Computed values

At the PBEsol ΔSCF on r2SCAN+rVV10 geometries level, an N atom (in C10H24MoN3; bonded to C and Mo, and to Hf of the surface) of the adsorbed product of the step O-H* + Mo(NtBu)2(NMe2)2 → O-Mo(NtBu)2(NMe2)* + HNMe2 on hydroxylated monoclinic HfO2(-111), with 2.3 terminal OH and 2.3 bridging OH per nm² (coverage 0.76 per nm²) (remark: not checked against measurements; the product may have lower forms) shows a core-level N 1s binding-energy shift (relative to N bonded to C and Mo in gaseous Mo(NtBu)2(NMe2)2) of -0.17 eV.